[PBEsol] Zn4S2SeTe [No. 156], under uniaxial strain of +1.5% in the [0001] direction (remark: doubtful: the gap is so narrow that the bands may be inverted): hole mass (harmonic mean over directions) = 0.230 m_e